| Compound | Symmetry | Case | Theory | Remark | E_f [eV per atom] | expt. |
|---|---|---|---|---|---|---|
| monoclinic TaTiCo₄Al₁₀ | C2/m, No. 12 | - | DFT-HSE06 | - | -0.03 | - |
| rhombohedral Co₃Ni₂Cu₂ | R3m, No. 160 | - | DFT-PBEsol | - | 0.04 | - |
| tetragonal LaScHfPt₂ | I4̄m2, No. 119 | - | r²SCAN+SOC | doubtful: it includes the strain energy of another functional's geometry | -1.06 | - |
| cubic SnS₂ | Fd3̄m, No. 227 | - | WC | - | -0.44 | SnS2 (berndtite, P-3m1): formation enthalpy = -0.5175 eV/atom (298 K) |
| tetragonal Au₂AgAl | P4/mmm, No. 123 | - | AM05 | doubtful: it includes the strain energy of another functional's geometry | -0.27 | - |
| orthorhombic Mg₃Pd₂Au₄Zn₃ | Imm2, No. 44 | - | OFR2 | doubtful: it includes the strain energy of another functional's geometry | -0.47 | - |
| orthorhombic CdSnAsP | I2₁2₁2₁, No. 24 | - | MS-PBEl | - | -0.08 | - |
| monoclinic Hf₃ZrS₄Te₄ | Pm, No. 6 | - | mBEEF | doubtful: it includes the strain energy of another functional's geometry | -1.29 | - |
| monoclinic Hf₄Ti₂PdSb | Pm, No. 6 | - | DFT (LDA) | - | -0.36 | - |
| Ta2CN | Cmc21 | - | PET-OMAD-S (machine-learned potential) | - | -0.86 | - |
| Ta3Nb2Fe | Cmmm | - | r²SCAN+rVV10 | doubtful: it includes the strain energy of another functional's geometry | 0.06 | - |
| FeCoTe4 | P2/m | sheet, 1 layer | r²SCAN+rVV10 | - | 0.02 | - |
| hexagonal LaCu₃ | P6₃/mmc, No. 194 | - | r²SCAN+SOC | - | -0.09 | - |
| monoclinic In₃Au₂P₅ | C2/m, No. 12 | - | DFT-r2SCAN | - | 0.06 | - |
| tetragonal MnNi₄Si₆ | I4̄2m, No. 121 | - | DFT (LDA) | doubtful: it includes the strain energy of another functional's geometry | -0.25 | - |
| monoclinic In₄Al₃P₅Sb₂ | Cm, No. 8 | - | SG4 | - | -0.17 | - |
| triclinic Se₃S₅ | P1, No. 1 | - | rev-vdW-DF2 | - | 0.03 | - |
| hexagonal Ta₄GaAlC₂ | P6̄m2, No. 187 | - | DFT-PBEsol | - | -0.59 | - |
| monoclinic Pb₃Hg₃SeTe₂S₃ | Cm, No. 8 | - | DFT-PBEsol | - | -0.19 | - |
| orthorhombic Sr₃ZnIn | Cmcm, No. 63 | - | PET-OMat-S (machine-learned potential) | - | -0.27 | - |
| trigonal ZrP₂O₆F₂ | P3̄m1, No. 164 | freestanding sheet, 1L | DFT (LDA) | doubtful: it includes the strain energy of another functional's geometry | -3.02 | - |
| orthorhombic Ga₃Al₂B₃P₈ | P222, No. 16 | - | DFT-r2SCAN | - | -0.36 | - |
| Rb2KV3Cl18 | Imm2 | - | SevenNet-0 (machine-learned potential) | - | -1.36 | - |
| CoNiAl | I41md | - | DFT-r2SCAN | - | -0.32 | - |
| hexagonal HfIrGe | P6₃mc, No. 186 | - | DFT-HSE06 | doubtful: it includes the strain energy of another functional's geometry | -0.89 | - |
| tetragonal Mn₃Co₄Ga | I4/mmm, No. 139 | - | DFT-PBEsol | - | -0.11 | - |
| Ta3NbMo2 | P4/mmm | - | vdW-DF-cx | doubtful: it includes the strain energy of another functional's geometry | -0.13 | - |
| orthorhombic CaO₃ | Aea2, No. 41 | - | r²SCAN+D4 | doubtful: it includes the strain energy of another functional's geometry | -1.61 | - |
| Hf6ZrNbN8 | C2 | - | DFT-PBEsol | - | -1.90 | - |
| rhombohedral BiSbSe₂Te | R3m, No. 160 | - | PET-OMat-S+D3(BJ) (machine-learned potential) | - | -0.25 | - |
| orthorhombic Ga₃AlSb₄ | Amm2, No. 38 | - | DFT (LDA) | doubtful: it includes the strain energy of another functional's geometry | -0.12 | - |
| trigonal MgPbSnSe₃ | P3m1, No. 156 | - | DFT (LDA) | doubtful: it includes the strain energy of another functional's geometry | -0.69 | - |